Simulation summary

Pb4H6Cl10Si4 (P-1) (at a pressure of 1.5 GPa) was studied in rVV10, where its computed VBM–CBM gap equals 1.5 eV.